(001)-oriented Be2Si5O12 surface (C2, No. 5) / learned potential, on a structure that it relaxed and DFT didn't / ML-potential ΔE_ads(NH3) on the ML-relaxed, not DFT-relaxed, structure: -0.66 eV